Formula, Symmetry, System, Method, Remark, Result
hydroxyl-terminated wurtzite ZnO(0001) with bridging OH at a surface density of 5.6 nm⁻², -, "surface Zn atom (bonded to 3 O, and to F of the adsorbate; 1.4 Å below the adsorbate-free surface's top heavy atom) beside intact adsorbed MoF6, coverage = 0.92/nm2", r2SCAN ΔSCF on r2SCAN+rVV10 geometries, "its lab check passed, but had no case like this; the slab has an unscreened polarization field; partly dissociated, with a bond stretched by over 18%; the slab's own field lowers the top's lines by roughly 0.2 eV against the substrate's; a bond of the surface opens", core-level Zn 2p3/2 binding-energy shift (relative to the substrate's own line) -0.06 eV; initial-state part of the Zn 2p3/2 shift (relative to the substrate's own line) -0.41 eV
"first transition state (TS1) in the aqueous reaction of F⁻ with TaO(OH)₂-OTaO(OH)₂ (Ta₂O₅ model cluster, Ta-O scission)", -, "2 further explicit waters, etchant at 1 mol/L, a path on which the metal first binds the new group; at this point: Ta-F forms", ωB97M-V/SMD//B3LYP-D4, -, Ta-O Wiberg bond order (bond to the leaving group) 1.02; intrinsic atomic orbital charge on the central Ta 1.98 e; intrinsic atomic orbital charge on the leaving O -0.84 e; Ta-F Wiberg bond order (forming bond) 0.07
"Cl-terminated Ge(100)-(2×1), one Cl per dimer atom", -, "etch step (*Ge)GeCl3 + F(g) → *Ge• + GeCl3F(g) (F• breaking the last Ge-Ge back bond; once the site has reacted with 2 Cl2), A = 1.28 nm² per surface cell", r2SCAN+rVV10, not checked against measurements; includes the strain of a crowded layer, "adsorption energy before reaction (negative if bound) -0.62 eV; reaction energy (from the separated reactants to the separated products) -4.51 eV; reaction energy (from the separated reactants to the adsorbed products, before desorption) -4.84 eV; desorption energy of the gaseous product 0.33 eV"
Ir1 O2, "P4₂/mnm, no. 136", "N bound to the Ir vacancy, N adjacent to 1 O, with O of the host shifted off the regular lattice sites", r2SCAN, -, vibrational energy ħω of N in the fixed host (lowest of three modes) 65 meV; vibrational energy ħω of N in the fixed host (middle of three modes) 89 meV; vibrational energy ħω of N in the fixed host (highest of three modes) 156 meV
dissociation of adsorbed Al(N(CH₃)₂) into adsorbed Al and adsorbed N(CH₃)₂ on the Al-terminated NiAl(100) surface, -, -, harmonic transition-state theory on optB88-vdW//rev-vdW-DF2, the same calculation in rev-vdW-DF2 missed its lab check on barriers, "log10 of the forward rate constant in s⁻¹ (200 °C) 5.6; log10 of the forward rate constant in s⁻¹ (300 °C) 7.0; log10 of the forward rate constant in s⁻¹ (400 °C) 7.9; log10 of the backward rate constant in s⁻¹ (300 °C, per site at unit coverages) 2.9"
WN, Pm-3m, Fe migration by the interstitial mechanism, r2SCAN, -, Bader charge of Fe (in the lowest state) 1.10 e; magnetic moment of Fe (in the lowest state) 0 μB; relaxation volume (in the lowest state) 5.7 Å³; shortest Fe-N distance (in the lowest state) 2.02 Å
"first transition state in the aqueous cleavage of the Si-O bond of SiF-O at a corner of the prism Si6O9, on the edge between its two triangles, whose other corners bear H (a cluster model of SiO2) by HF with H3O⁺", -, "3 further explicit waters, etchant at 1 mol/L, its parts already together, associative path; at this point: Si-F forms and H transfer", B3LYP-D4/C-PCM, -, Si-O distance (bond to the leaving group) 1.631 Å; magnitude of the imaginary frequency 174 cm-1; Si-F distance (forming bond) 2.245 Å; angle between the forming bond and the bond to the leaving group 81 degrees
"fluorinated monoclinic HfO2(-111), with 18.3 F per nm²", -, "reaction Hf(CH3COO)* + F* + CH3COOH(g) → Hf(CH3COO)2* + HF(g) at a top Hf atom (originally bonded to 6 F; already out on the surface, 6.3 Å from its lattice site), in a rebuilt form of the surface, 1.31 nm² cell", RPBE//r2SCAN+rVV10, "not checked against measurements; the surface has many rebuilt forms, and lower ones may exist; the surface is metastable, as it has a lower form", reaction energy of the ligand's uptake 1.02 eV
the gas-phase protolysis Hf(OH)I3 + H2O → Hf(OH)2I2 + HI, -, -, ωB97M-V//ωB97X-D3(BJ), -, Eckart tunneling factor at the highest transition state (100 °C) 1.2; Eckart tunneling factor at the highest transition state (200 °C) 1.1; Eckart tunneling factor at the highest transition state (300 °C) 1.1; Eckart tunneling factor at the highest transition state (400 °C) 1.1
reaction of SiHCl₃ with HBr to form SiHBrCl₂ and HCl in the gas phase, -, -, transition-state theory with Eckart tunneling on ωB97M-V//ωB97X-D3(BJ), this method missed its lab check on rates, "log10 of the reaction probability per collision (100 °C, high-pressure limit) -25.6; log10 of the reaction probability per collision (200 °C, high-pressure limit) -20.9; log10 of the reaction probability per collision (300 °C, high-pressure limit) -17.9; log10 of the reaction probability per collision (400 °C, high-pressure limit) -15.7"
amorphous In-Ga-Zn oxide (In:Ga:Zn = 3:1:2), -, "In atom (bonded to 5 O; 3.87 Å from the defect) at interstitial H (charge +1; as a hydroxyl; nearest metals Zn at 2.4 Å, In at 2.5 Å, Zn at 2.7 Å, In at 2.8 Å and Ga at 2.8 Å)", r2SCAN, "such values missed their lab check, which had only other elements; a learned potential made the glass", quadrupole coupling C_Q of ¹¹⁵In -124 MHz; field-gradient asymmetry η 0.56
amorphous oxide with a metal composition of In:Ga:Zn = 3:1:1, -, "Ga atom (with a share of the trapped electrons; neighbours O at 1.84, 1.87 and 1.87 Å; nearest metal In at 2.60 Å; 3.5 Å from the defect) at an O vacancy holding one H (charge -1; as H on metal; the missing O was bonded to 4 In; nearest metals In at 2.2 Å, In at 2.3 Å, In at 2.5 Å, In at 2.6 Å and Ga at 3.5 Å)", r2SCAN, "a learned potential made the glass; it may ionize in a larger cell; metals trap two of the electrons, and in HSE06 such forms are almost never as stable as charge +1", gain of s electrons in the atom's sphere (relative to the same atom without the defect) 0.14
"(Sr, Ge) co-doped layered hexagonal GaN with 8.33% Sr and 8.33% Ge on the cation sites, layers held flat", -, "fully relaxed Ga₄₀Sr₄Ge₄N₄₈ supercell, one special quasi-random structure", PBEsol, not checked against measurements, lattice constant a 3.403 Å; lattice constant c 4.665 Å
polar o-phase (Pca21) ZrO₂ containing uncompensated O vacancies at a site concentration of 3.12%, -, "(001) film, in-plane strain 0% (biaxial), Zr₃₂O₆₂ cell, uniform P → −P with polar and spacer layers swapped", r2SCAN, not checked against measurements, "switching barrier 43.5 meV per formula unit; energy of the reversed state relative to the start, with the dopants left in place 14.1 meV per formula unit; spontaneous polarization (half the charge switched along c) 52.6 μC/cm²"
near-surface F diffusion into the Si-terminated TaSi₂(101̄2) slab, -, "F overlayer of areal density 9.8 nm⁻² (10 atoms per cell), most weakly held atom penetrating from its optimal site on the surface to its optimal site no more than 2.15 Å beneath it, remainder left adsorbed", BEEF-vdW on rescaled rev-vdW-DF2 geometries, "not checked against measurements; the layer reconstructs the surface, and other reconstructions may be lower; metastable, as a structure with a displaced host atom lies lower; a lower minimum on the outer side makes the barrier from there higher; the saddle leads to a state with another adatom moved", overall barrier (without zero-point energy) 3.30 eV
amorphous oxide with a metal composition of In:Ga:Zn = 1:3:2, -, "O atom (neighbours Zn at 1.93 Å (which has 4 O), Zn at 1.98 Å (4 O), Zn at 1.99 Å (4 O), Zn at 2.00 Å (4 O)), no defects, quench #7, broadening = 1 eV, energy calibrated to expt. ZnO peak", r2SCAN with half a core hole, such values missed their lab check; a learned potential made the glass, onset of the O K-edge absorption (where the cross-section reaches 0.25 Mb) 532.29 eV; centroid of the O K-edge absorption (over 528 to 548 eV) 538.97 eV; peak energy of the O K-edge absorption (1st of 2 peaks) 535.2 eV; peak energy of the O K-edge absorption (2nd of 2 peaks) 538.0 eV
"TiO₂ (anatase, 16 f.u.) with Ti partially replaced by 1 La and 1 P", -, "energetically preferred among sampled configurations, mechanically free, P1 structure, axes a ≤ b of the anatase parent cell", LDA, not checked against measurements, lattice constant a 3.707 Å; lattice constant b 3.820 Å; lattice constant c 9.737 Å; volume per formula unit 34.47 Å³; largest deviation of a cell angle from 90° 0.2 degrees
isolated neutral Os–Hg atom pair, -, "lowest electronic state found, interaction energy divided by the bare nuclear Coulomb repulsion", scalar-relativistic r2SCAN, not checked against measurements, screening function (1 Å apart) 0.00389; screening function (1.1 Å apart) 0.00270
4H-SiC, -, "(O_C–Sc_Si) defect complex, charge-state-specific ground-state geometry", HSE06, not checked against measurements, lowest principal value of the elastic dipole (positive if it expands the crystal) (charge 0) 7.7 eV; middle principal value of the elastic dipole (positive if it expands the crystal) (charge 0) 10.6 eV; highest principal value of the elastic dipole (positive if it expands the crystal) (charge 0) 24.4 eV
"IrCl(CO)₃* → Ir(CO)₃* + Cl* elementary reaction on Si-terminated IrSi ((011) facet, axes b < a < c) with an H precoverage of 10.2 per nm²", -, lateral cell area: 1.57 nm², rev-vdW-DF2, "this method missed its lab check on clean surfaces' barriers; the layer rearranges into a higher form than its reference, and a lower one may exist", "activation barrier from the adsorbed reactant 0.46 eV; energy of the transition state less that on the clean surface, both relative to the gas 0.99 eV"
oxygen vacancy near the a-HfO₂/a-SiO₂ interface (model 2), -, "1.0 Å into the amorphous HfO2 from interface 1, total charge +2, reaction: H in the O vacancy + H on a nearby anion → the vacancy + H2", HISS + transition-state theory with a kT/h prefactor, one path at one site in one model; not checked against measurements, log10 of the zero-point-corrected reverse rate per second (at 125 °C) 10.8; log10 of the zero-point-corrected reverse rate per second (at 400 °C) 11.9
chlorine interstitial (Cl_i) in a-InGaZnO₄ quenched at a rate of 3 K/ps, -, "site where the -1 charge state is a chloride anion, Cl coordinated to three Zn atoms at 2.47, 2.59 and 2.83 Å, EF at the conduction band edge, with respect to 1/2 Cl₂", r2SCAN, a learned potential made the glass; not checked against measurements; one site in one model; includes a lasting rearrangement of the glass, formation energy (charge -1) -0.90 eV
process HF + Si(OH)₃(SbH₂) → SiF(OH)₃ + SbH₃ in the aqueous phase, -, "pure water as a continuum only, non-dissociated solutes at 1 mol/L", LC-ωPBE-D3(BJ)/SMD//B3LYP-D4, checked against only a few measurements; the continuum hydrates HF too weakly, Gibbs energy of reaction at 25 °C -121.8 kJ/mol
monolayer MoS₂, -, "one impact of a neutral 25 eV Cl atom, normal incidence, impact parameters 1.44 Å and 1.89 Å to two topmost S atoms, T = 0 K, at maximum force on the projectile", PBEsol on r2SCAN geometries, "not checked against measurements; one trajectory, not a mean", potential energy (relative to the slab at rest and the projectile far away) 8.73 eV
diamond (110) face with all other surface sites capped by H atoms, -, "reaction Br* + H* → HBr(g) (recombinative desorption) at two bonded surface atoms (C-Br and C-H), lateral cell area of 1.07 nm²", ωB97M-V//r2SCAN+rVV10 with a CCSD(T) cluster correction, r2SCAN+rVV10 missed its lab check on barriers; a higher saddle may lie on the way; a lower path may exist; the products lie above the transition state; the saddle covers only part of the step; the saddle may be that of another motion; the surface rearranged as it relaxed, activation barrier 2.14 eV
"H atom transfer from adsorbed CHNH to the Al-terminated Ni₂Al₃(101̄1) surface, leaving HCN*", -, -, rev-vdW-DF2, -, N-H distance in the transition state (breaking bond) 1.65 Å; magnitude of the transition state's imaginary frequency (rigid slab) 1231 cm-1; net Bader charge on the adsorbate in the transition state -2.70 e; zero-point correction to the forward barrier -0.21 eV
amorphous oxide with a metal composition of In:Ga:Zn = 1:4:1, -, "Ga atom (neighbours O at 1.81, 1.84 and 1.91 Å; H at 1.56 Å; nearest metal In at 3.19 Å; 1.56 Å from the defect) at an O vacancy holding two H (charge 0; as two H on metals; the missing O was bonded to 3 Ga; nearest metals Ga at 2.1 Å, Ga at 2.3 Å, Ga at 2.9 Å, Zn at 3.0 Å and Ga at 3.2 Å)", r2SCAN, such values missed their lab check; a learned potential made the glass; includes a lasting rearrangement of the glass, quadrupole coupling C_Q of ⁷¹Ga 23.3 MHz; field-gradient asymmetry η 0.78
FeAl, Pm-3m, "in tension along [100], other stresses relaxed", PBEsol, past the first instability in r2SCAN, true tensile stress (at 17.5% tensile strain) 16.2 GPa
β-Ga2O3, C2/m, "Ca on Ga's site, on the Ga site with 6 O neighbours at a mean 2.00 Å, net spin 1 μB at charge 0 and 0 μB at charge -1", HSE06, such values missed their lab check, "effective phonon energy (charge 0, along the 0/-1 configuration coordinate) 28 meV; relaxation energy (charge -1, from the geometry of charge 0) 1.31 eV; Huang Rhys factor (charge -1, from the geometry of charge 0) 33; effective phonon energy (charge -1, along the 0/-1 configuration coordinate) 35 meV; emission width at 0 K (electron capture at charge 0) 0.57 eV"
decomposition of adsorbed WOCl₄ to adsorbed WCl₄ and adsorbed O on silicon-terminated tetragonal WSi₂(112) with 12.1 preadsorbed oxygen atoms per square nanometer, -, lateral cell area: 1.24 nm², optB88-vdW//rev-vdW-DF2, "the same calculation in rev-vdW-DF2 missed its lab check on clean surfaces' barriers; the barrier may be far too high, as the path may not begin at the reactant's lowest pose; the surface itself rearranges; the layer rearranges into a higher form than its reference, and a lower one may exist; may include a further rebuilding of the surface; it binds differently on the clean surface", "energy of the transition state less that on the clean surface, both relative to the gas 1.95 eV"
"(CH₃)₃CNH₂* → CH₃C(CH₂)(CH₃)NH₂* + H* on Ru(0001) with 3.1 nm⁻² of preadsorbed N,N'-dimethylacetamidinate", -, "1.59 nm² cell, Me-amd: N,N'-dimethylacetamidinate", rev-vdW-DF2, this method missed its lab check on clean surfaces' barriers; it binds differently on the clean surface; the clean surface's cell may differ in width, "energy of the transition state less that on the clean surface, both relative to the gas 1.63 eV"
gaseous Ir(CO)(N2), -, name: carbonyl(dinitrogen)iridium, G0W0@ωB97X-D3(BJ)//ωB97X-D3(BJ), not checked against measurements, "binding energy of occupied level 7 (counted from the highest, with levels of like energy grouped) 15.4 eV; binding energy of occupied level 8 (counted from the highest, with levels of like energy grouped) 15.7 eV; binding energy of occupied level 9 (counted from the highest, with levels of like energy grouped) 17.0 eV; binding energy of occupied level 10 (counted from the highest, with levels of like energy grouped) 17.4 eV; binding energy of occupied level 11 (counted from the highest, with levels of like energy grouped) 18.9 eV; binding energy of occupied level 12 (counted from the highest, with levels of like energy grouped) 21.1 eV"